Simulation summary

[rev-vdW-DF2] amidinate ligand loss Al(Me-amd)(CH3)* → Al(CH3)* + Me-amd* on mixed Al/Ni-terminated NiAl(110), Me-amd: N,N'-dimethylacetamidinate (remark: this method puts whole depositions too far uphill): reaction energy (each species adsorbed separately) = 0.38 eV
[r²SCAN+rVV10] amorphous SiO2 with 4.1 OH per 100 Å² of surface, reaction O-[C3H9Si]* + Ru(EtCp)(dmpd) → O-Ru(EtCp)* + [C3H9Si]dmpd (Ru(EtCp)(dmpd) = (2,4-dimethylpentadienyl)(ethylcyclopentadienyl)ruthenium) at a full inhibitor layer of (dimethylamino)trimethylsilane (bound by SiMe3(NMe2) + H* → SiC3H9* + C2H7N; 2.8 per nm²), less one molecule per cell,, 1.45 nm² cell (remark: not checked against measurements; one patch of a glass that a learned potential made; the slab has a lower form): reaction energy (from the separated reactants to the adsorbed products) = 1.84 eV
[optB88-vdW//rev-vdW-DF2] the reaction MoO2(CH3)Br* → MoO2Br* + CH3* on Mo(111) (remark: this method puts whole depositions too far uphill): reaction energy (each species adsorbed separately) = -0.35 eV
[optB88-vdW//r²SCAN+rVV10] clean Cu(111), reaction SiH3(NSi2H6) → SiH3* + NSi2H6*, 0.88 nm² cell (remark: not checked against measurements): reaction energy (from the separated reactants to the adsorbed products) = -0.08 eV
[RPBE//rev-vdW-DF2] dissociation IrO(Me-amd)* → IrO* + Me-amd* on the Ir(111) surface, Me-amd: N,N'-dimethylacetamidinate (remark: this method puts whole depositions too far uphill): reaction energy (each species adsorbed separately) = -0.65 eV
[rev-vdW-DF2] decomposition of adsorbed SiI2OCH(CH2N(CH3)2)(CH3) to adsorbed dmap and adsorbed SiI2 on the Ni/Si-terminated (111) surface of NiSi, dmap: 1-dimethylamino-2-propoxide (remark: not checked against measurements; the surface itself rearranges; a bond is so stretched that an adsorbate may be little more than its pieces): reaction energy (each species adsorbed separately) = -0.44 eV
[rev-vdW-DF2//r²SCAN+rVV10] hydroxylated m-HfO2(-111) with 2.3 terminal and 2.3 bridging OH groups per nm², reaction O-H* + MoCl5 → O-MoCl4* + HCl (first ligand exchange), 1.31 nm² cell (remark: not checked against measurements; other bonds change too): reaction energy (from the separated reactants to the separated products) = -1.20 eV
[optB88-vdW//rev-vdW-DF2] the reaction Ni(CH2CHCH2)2* → Ni(CH2CHCH2)* + CH2CHCH2* on Ni-terminated δ-Ni2Si(100) (axes b < a < c) (remark: this method puts whole depositions too far uphill): reaction energy (each species adsorbed separately) = -0.54 eV
[rev-vdW-DF2] bond cleavage in adsorbed MoI4 yielding MoI3* + I* on the Mo/Si termination of tetragonal MoSi2(110) (remark: this method puts whole depositions too far uphill): reaction energy (each species adsorbed separately) = 0.32 eV
[r²SCAN+rVV10] clean W(110), reaction MoCl5 → MoCl4* + Cl* at a full inhibitor layer of 1-hexyne (bound by BuCCH → C6H9* + ½ H2; 5.4 per nm²), less one molecule per cell,, 1.48 nm² cell (remark: not checked against measurements; other bonds change too; the inhibitors move aside, over an unknown barrier): reaction energy (from the separated reactants to the adsorbed products) = -1.02 eV
[RPBE//rev-vdW-DF2] reaction Ni(EtCp)2* + O* → Ni(cyclo[C(CHCH3)CHCHCHCH])(EtCp)* + OH* on Ni(111) (remark: this method puts whole depositions too far uphill): reaction energy (each species adsorbed separately) = 0.10 eV
[optB88-vdW//r²SCAN+rVV10] clean TiN(100) surface, reaction MeSH → CH3S* + H* (by C-H scission, with the H going to the surface's N; MeSH = methanethiol), 1.16 nm² cell (remark: not checked against measurements): reaction energy (from the separated reactants to the adsorbed products) = 0.30 eV